Calculated properties

formula  symmetry  functional  remark  result
AlGaSb2O8  P2, No. 3  PBEsol  -  shear modulus (Hill average) 105.7 GPa; Young's modulus (Hill average) 270.0 GPa; highest zone-centre vibration of the computed cell 760.9 cm⁻¹; energy of mixing from AlSbO4 and GaSbO4 in the P2/c structure 3.110 meV/atom; Poisson's ratio (Hill average) 0.277; longitudinal speed of sound in a polycrystal 7.402 km/s
LuHBrI  P63mc  PET-MAD-S 1.6+D3(BJ) (machine-learned potential)  -  shear modulus (Hill average) 21.15 GPa; Young's modulus (Hill average) 51.93 GPa; elastic constant C11 107.8 GPa; elastic constant C12 25.79 GPa; elastic constant C13 6.55 GPa; elastic constant C33 37.06 GPa
CrCo5  Cmmm, No. 65  PET-OMat-S (machine-learned potential)  -  shear modulus (Hill average) 111.9 GPa; Young's modulus (Hill average) 264.5 GPa; Poisson's ratio (Hill average) 0.182; longitudinal speed of sound in a polycrystal 5.708 km/s; transverse speed of sound in a polycrystal 3.559 km/s; elastic Debye temperature 527.2 K
Y2ZrO5  Cmcm, No. 63  PBEsol  -  shear modulus (Hill average) 66.14 GPa; Young's modulus (Hill average) 174.2 GPa; Poisson's ratio (Hill average) 0.317; longitudinal speed of sound in a polycrystal 6.858 km/s; transverse speed of sound in a polycrystal 3.553 km/s
Ca2WSe5  C2, No. 5  PET-OMAD-S (machine-learned potential)  -  shear modulus (Hill average) 7.48 GPa; Young's modulus (Hill average) 20.30 GPa; Poisson's ratio (Hill average) 0.358; longitudinal speed of sound in a polycrystal 2.671 km/s; transverse speed of sound in a polycrystal 1.256 km/s; elastic Debye temperature 137.2 K
Fe2NiSn  F-43m, No. 216  PET-OMat-S (machine-learned potential)  -  shear modulus (Hill average) 50.73 GPa; Young's modulus (Hill average) 135.6 GPa; elastic constant C11 164.8 GPa; elastic constant C12 124.4 GPa; elastic constant C44 92.24 GPa; Poisson's ratio (Hill average) 0.336
K5PS  P4/mmm, No. 123  PBEsol  -  shear modulus (Hill average) 11.75 GPa; Young's modulus (Hill average) 29.24 GPa; elastic constant C11 38.60 GPa; elastic constant C12 6.38 GPa; elastic constant C13 13.54 GPa
Al2ZnSnN4  Pm, No. 6  MACE-MPA-0+D3(BJ) (machine-learned potential)  -  shear modulus (Hill average) 79.93 GPa; Young's modulus (Hill average) 208.5 GPa; Poisson's ratio (Hill average) 0.304; longitudinal speed of sound in a polycrystal 7.504 km/s; transverse speed of sound in a polycrystal 3.981 km/s; elastic Debye temperature 576.9 K
Ag2AlAsS4  P1, No. 1  PET-MAD-S 1.6 (machine-learned potential)  -  shear modulus (Hill average) 13.01 GPa; Young's modulus (Hill average) 35.23 GPa; Poisson's ratio (Hill average) 0.353; longitudinal speed of sound in a polycrystal 3.698 km/s; transverse speed of sound in a polycrystal 1.760 km/s; elastic Debye temperature 210.3 K
Cd6S5Se  P31m, No. 157  Stillinger-Weber (force field)  -  shear modulus (Hill average) 39.73 GPa; Young's modulus (Hill average) 97.57 GPa; elastic constant C11 114.8 GPa; elastic constant C12 34.44 GPa; elastic constant C13 30.04 GPa; elastic constant C33 119.2 GPa
RuCo8  I4/mmm, No. 139  PBEsol  -  shear modulus (Hill average) 117.7 GPa; Young's modulus (Hill average) 299.7 GPa; elastic constant C11 406.1 GPa; elastic constant C12 69.49 GPa; elastic constant C13 177.3 GPa; elastic constant C33 322.6 GPa
PtPd6Au  Fm-3m, No. 225  EAM (force field)  -  shear modulus (Hill average) 49.31 GPa; Young's modulus (Hill average) 135.8 GPa; elastic constant C11 222.2 GPa; elastic constant C12 164.2 GPa; elastic constant C44 70.34 GPa; Poisson's ratio (Hill average) 0.377
PtCuZn  I4mm  PET-OMat-S (machine-learned potential)  -  shear modulus (Hill average) 46.34 GPa; Young's modulus (Hill average) 126.5 GPa; elastic constant C11 206.1 GPa; elastic constant C12 126.3 GPa; elastic constant C13 148.1 GPa; elastic constant C33 159.2 GPa
KPN2  Fd-3m, No. 227  PET-MAD-S 1.6 (machine-learned potential)  -  shear modulus (Hill average) 113.7 GPa; Young's modulus (Hill average) 282.3 GPa; elastic constant C11 264.3 GPa; elastic constant C12 140.7 GPa; elastic constant C44 170.9 GPa; Poisson's ratio (Hill average) 0.241
BeCuF4  P21/c, No. 14  PBEsol  -  shear modulus (Hill average) 43.39 GPa; Young's modulus (Hill average) 110.2 GPa; highest zone-centre vibration of the computed cell 675.6 cm⁻¹; largest spin moment on one atom 0.731 μB; Poisson's ratio (Hill average) 0.270; longitudinal speed of sound in a polycrystal 5.612 km/s
Lu2Rh2Sb  Immm, No. 71  PET-OMat-S (machine-learned potential)  -  shear modulus (Hill average) 38.47 GPa; Young's modulus (Hill average) 103.7 GPa; Poisson's ratio (Hill average) 0.348; longitudinal speed of sound in a polycrystal 3.873 km/s; transverse speed of sound in a polycrystal 1.869 km/s; elastic Debye temperature 228.8 K
LiYOS  P4/nmm  PBEsol  -  shear modulus (Hill average) 40.28 GPa; Young's modulus (Hill average) 102.8 GPa; elastic constant C11 178.7 GPa; elastic constant C12 37.84 GPa; elastic constant C13 39.35 GPa
BaSrSe2O8  P-3m1  PBEsol  -  shear modulus (Hill average) 15.72 GPa; Young's modulus (Hill average) 42.49 GPa; elastic constant C11 73.07 GPa; elastic constant C12 40.07 GPa; elastic constant C13 32.71 GPa; elastic constant C33 71.11 GPa
Cs2Bi2O5  P1, No. 1  MACE-MPA-0+D3(BJ) (machine-learned potential)  -  shear modulus (Hill average) 11.16 GPa; Young's modulus (Hill average) 28.93 GPa; Poisson's ratio (Hill average) 0.297; longitudinal speed of sound in a polycrystal 2.487 km/s; transverse speed of sound in a polycrystal 1.337 km/s; elastic Debye temperature 157.3 K
LaCuO2  P63/mmc, No. 194  WC  -  shear modulus (Hill average) 28.07 GPa; Young's modulus (Hill average) 77.87 GPa; elastic constant C11 169.8 GPa; elastic constant C12 74.36 GPa; elastic constant C13 84.47 GPa
Ti6AlSb2  P-62m  SevenNet-l3i5 (machine-learned potential)  doubtful: it relaxed to a cell whose proportions differ from the given one's by over 8%  shear modulus (Hill average) 22.67 GPa; Young's modulus (Hill average) 63.85 GPa; elastic constant C11 144.1 GPa; elastic constant C12 120.9 GPa; elastic constant C13 104.4 GPa; elastic constant C33 118.2 GPa
RbHI2  I4/mcm, No. 140  PBEsol  -  shear modulus (Hill average) 5.13 GPa; Young's modulus (Hill average) 13.11 GPa; elastic constant C11 18.99 GPa; elastic constant C12 9.67 GPa; elastic constant C13 5.94 GPa
CaPdIn5  P4/mmm, No. 123  PET-OMat-S (machine-learned potential)  -  shear modulus (Hill average) 22.67 GPa; Young's modulus (Hill average) 58.54 GPa; elastic constant C11 80.36 GPa; elastic constant C12 26.13 GPa; elastic constant C13 31.83 GPa; elastic constant C33 80.67 GPa
CaCo2SiPb  I4mm, No. 107  MACE-MPA-0 (machine-learned potential)  -  shear modulus (Hill average) 34.43 GPa; Young's modulus (Hill average) 87.02 GPa; elastic constant C11 106.7 GPa; elastic constant C12 46.07 GPa; elastic constant C13 46.19 GPa; elastic constant C33 72.22 GPa